A surface C atom (bonded to 3 C, and to B of the adsorbate; 0.1 Å above the adsorbate-free surface's top heavy atom) beside reacted BCl3 (split into BCl2 (on C) and Cl (on C)) on bare diamond(100), with symmetric dimers (2×1) (coverage 0.99 per nm²) was studied in r²SCAN+rVV10 (remark: other products may be lower), where its shortest C-C bond distance equals 1.54 angstrom, its maximum C–C bond length equals 1.65 angstrom and its distance from surface C to the bonded B atom of the adsorbate equals 1.59 angstrom. A C atom (bonded to 3 C and Ru) of intact adsorbed Ru(EtCp)2 on clean Cu(100) (areal coverage of 0.99 per square nanometer) was studied in r²SCAN+rVV10 (remark: partly dissociated, with a bond stretched by over 18%), where its shortest C-C bond distance equals 1.42 angstrom, its maximum C–C bond length equals 1.49 angstrom, its length of the C–Ru bond equals 2.22 angstrom and its height above the topmost non-hydrogen atom of the adsorbate-free surface equals 3.3 angstrom. Within r²SCAN+rVV10, a C atom (bonded to 2 C and F, and to Zr of the surface) of intact adsorbed hexafluorobutadiene on hydroxylated monoclinic ZrO2(-111), with 4.5 bridging OH per nm² (coverage 0.75 per nm²) is found to have a shortest C-C bond distance of 1.44 angstrom, a maximum C–C bond length of 1.51 angstrom, a length of the C–F bond of 1.46 angstrom, an interatomic distance of the C-Zr bond (adsorbate to substrate) of 2.42 angstrom and a height above the topmost non-hydrogen atom of the adsorbate-free surface of 0.8 angstrom. Within r²SCAN+rVV10, a C atom (in a molecule with no bond to the surface; bonded to 4 C) of intact adsorbed tBuCOOH on surface-hydroxylated (0001) α-Al2O3 (areal density of bridging OH = 15.3 nm⁻²) (areal coverage of 0.73 per square nanometer) is found to have a shortest C-C bond distance of 1.52 angstrom, a maximum C–C bond length of 1.54 angstrom and a height above the topmost non-hydrogen atom of the adsorbate-free surface of 4.1 angstrom.